Q: What does DFT (r2SCAN) give for cubic PdPt$_3$Ge$_8$ (Pm$\bar{3}$m) (remark: doubtful)?
A: The optical reflectance for 589 nm light is 59.37 %, the optical constant n at 589 nm is 3.129 and the extinction coefficient at 589 nm is 3.709.

Task: estimate the DFT-LDA result for tetragonal Na$_5$CuN$_2$ (I4/mmm) ([001] axis strained uniaxially by -0.5%).
Answer: volume per atom 22 A^3/atom